Computed values

We ran PBE on HgZn3S4 (space group P3m1) and found that its a-axis lattice constant is 3.928 Å, its unit-cell parameter c is 13.03 Å, its ρ_calc is 5.009 g/cc, its mean nearest-neighbour (NN) spacing is 2.382 Å, its d_min(Hg–first shell) is 2.542 Å and its longest Hg bond length in the first coordination shell is 2.547 Å.
When WMoRu6 intermetallic (space group P-6m2, #187) (biaxially strained by +1% in the (0001) plane) is calculated with PBEsol, the a-axis lattice constant is 5.493 Å, the unit-cell parameter c is 4.291 Å, the ρ_calc is 13.12 g/cc, the mean nearest-neighbour (NN) spacing is 2.667 Å, the d_min(W–first shell) is 2.670 Å and the longest W bond length in the first coordination shell is 2.747 Å.
We ran PBE+D3(BJ) on ReS3TeW (space group P3m1, #156) and found that its a-axis lattice constant is 3.286 Å, its unit-cell parameter c is 12.21 Å, its ρ_calc is 8.636 g/cc and its mean nearest-neighbour (NN) spacing is 2.453 Å.
We ran PBE on the tin germanide SnGe7 (space group Amm2, #38) and found that its a-axis lattice constant is 4.164 Å, its unit-cell edge length b is 8.328 Å, its unit-cell parameter c is 11.75 Å, its ρ_calc is 5.112 g/cc and its mean nearest-neighbour (NN) spacing is 2.519 Å.